MgTiO3 [P-1], (100) surface, 20.1 Å film by DFT-r2SCAN -> surface energy 0.90 J/m2
Z phase (NbCrN), (110) facet, 4.2 Å thick layer by DFT-r2SCAN -> work function 3.76 eV